DFT results

DFT-PBE predicts that PTO (PbTiO₃) in No. 38 has a density of 7.705 g/cm³, a mean distance to the nearest neighbour of 1.982 Å, a lattice constant a of 3.912 Å, a lattice constant b of 5.697 Å, a lattice constant c of 5.862 Å and a shortest distance from Pb to another atom of 2.414 Å. Measurements on PbTiO3 (P4mm) find a density of 7.9 g/cm³ (single crystal). DFT-PBEsol predicts that thorium titanate (ThTi₂O₆) in No. 15 (-1% uniaxial strain along [010]) has a mean electron effective mass of 2.61 electron masses. DFT-PBE predicts that lanthanum chromium oxide (LaCrO₃) in No. 62 (spins alternating (010) planes) has a computed band gap of 1.0 eV. As measured, LaCrO3 (orthorhombic, Pnma) has an optical gap of 3.4 eV (optical measurement). SevenNet-l3i5 (machine-learned potential) predicts that Pb₂Si₂CGe₃ in No. 35 has a volume of 24 Å³ per atom.